Within r2SCAN+rVV10, a ferroelectric Pca2_1 ZrO$_{2}$(001) film sandwiched between W(110) electrodes under short-circuit conditions (8 cation planes thick, bcc W strained to fit the film, abrupt single-domain model, polarization counted from cubic fluorite, with 1/2 F added for each outermost cation at its top interface) (remark: not checked against measurements; such voltages were far off in lab checks, mostly with the wrong sign) is found to have a built-in potential at zero displacement field (top minus bottom electron barrier) of -0.20 V.

A vanadium interstitial in zinc-blende SiGe [F$\bar{4}$3m, no. 216] (an ordered alloy, charge 0, spin 1/2, about C3v symmetry, nucleus: Si with 4 Ge at 2.38 to 2.42 Å and 1 V at 2.53 Å, 2.53 Å from the atom with the most spin) was studied in PBEsol on HSE06 geometries (remark: the ground state is unsure), where its atomic spin population (Voronoi partitioning) equals 0.025 electrons.

C hopping between interstitial positions in platinum dialuminide [Fm$\bar{3}$m, no. 225] (resting configuration: C substitutes for Pt and expels it, in 1 bar CH$_{4}$ + 1 bar H$_{2}$, ideal dilute solution without compound formation) was studied in RPBE + harmonic transition-state theory on rescaled r2SCAN geometries and vibrations (remark: not checked against measurements; the lowest interstitial has a host atom off its site, which may take a high barrier to reach; in the undisturbed crystal it would dissolve less, bind to vacancies more strongly and perhaps move faster), where its common logarithm of the permeability coefficient in atoms per metre per second at 100 °C equals -33.5, its common logarithm of the permeability coefficient in atoms per metre per second at 400 °C equals -6.0 and its common logarithm of the permeability coefficient in atoms per metre per second at 800 °C equals 7.0.

An ordered monolayer of the thiol C12H23F3S (R-SH → RS* + ½ H2, R = 12,12,12-trifluorododecyl) on (111) face of bare platinum (surface density 5 molecules per nm², 1 in each cell) was studied in optB88-vdW on rev-vdW-DF2 geometries (remark: not checked against measurements), where its ΔE$_{rxn}$ per molecule (vs uncoated surface + gas, negative if favourable) equals -2.71 eV.

SiH(NMe2)3 adsorbed on bare GaN(10-10) (non-dissociative adsorption, θ = 1.01 nm⁻²) was studied in ωB97M-V//r2SCAN+rVV10 (remark: not checked against measurements; at best metastable, as a reacted form is lower in r2SCAN+rVV10), where its E$_{ads}$ (negative for stable adsorption) equals -2.34 eV.

β-Ga$_{2}$O$_{3}$:Ta (C2/m, [Ta] = 9.5×10²⁰ cm⁻³, on 2.5% of Ga sites) (neutral impurity under periodic boundary conditions, site surrounded by 6 O, site-symmetry group m (C$_{s}$), cell held at the undoped r2SCAN lattice, without spin-orbit coupling) was studied in LAK on r2SCAN geometries (remark: not checked against measurements), where its doping-induced shift of the lowest sublevel of the split conduction band edge (majority spin) equals -0.078 eV, its spectral weight carried by the lowest component of the split majority-spin conduction band edge equals 59 %, its majority-spin energy shift due to doping of the second-lowest-lying level of the split conduction band bottom equals 0.151 eV and its majority-spin spectral weight of the second-lowest split conduction-band-edge level equals 40 %.

Within harmonic transition-state theory on rev-vdW-DF2, the reaction Mo(PhMe)2* → Mo(PhMe)* + PhMe* on Mo(110) precovered with 1.1 PhMe per nm² (1.75 nm² cell) (remark: this method missed its lab check on clean surfaces' barriers; the barrier may be far too high, as the path may not begin at the reactant's lowest pose; the path may rise further; any barrier to entering the layer is left out; only an estimate, as no saddle converged; may be too fast, as any rise to the separated fragments isn't counted) is found to have a log10 of the reactive uptake coefficient at 300 °C, excluding site blocking by the layer of 0.0.

an extra In atom in amorphous W4N (relaxed from the largest voids, mean over sites) was studied in PBEsol on r2SCAN geometries (remark: the same calculation in r2SCAN missed its lab check; a learned potential made the glass; a lower path may be missing; other atoms move most in some hops; single hops understate the barrier to diffusion), where its migration barrier of the lowest-energy single hop, relative to its starting site equals 2.65 eV.